Simulation summary

According to r²SCAN, GaAl2As3 (I-4m2, #119) (ε_[001] = +2%, uniaxial) has an average Poisson strain of -0.608 %.
According to LDA, SrCu4Sb2 (R-3m, #166) has an E_f of -0.2 eV per atom.